DFT results

## CaScZnGa (F-43m)
DFT (PBEsol) results
lowest optical phonon at the zone centre (negative if imaginary): 106.5 cm⁻¹
electron-phonon coupling constant λ: 0.315
electrons' mean free path at 300 K: 7.780 nm

## Cd2ZnTe3 (P3m1)
HSE06 hybrid DFT results
remark: without LO-TO splitting
highest zone-center phonon: 178 cm-1

## Rh2CuAl (P4/mmm)
SevenNet-l3i5 (machine-learned potential) results
elastic constant C44: 113.4 GPa
Poisson's ratio (Hill average): 0.316
longitudinal speed of sound in a polycrystal: 5.526 km/s
transverse speed of sound in a polycrystal: 2.865 km/s
elastic Debye temperature: 402.4 K

## ordered TcAs1.5P2.5 (P1)
r2SCAN meta-GGA results
remark: without LO-TO splitting
highest zone-center phonon: 468 cm-1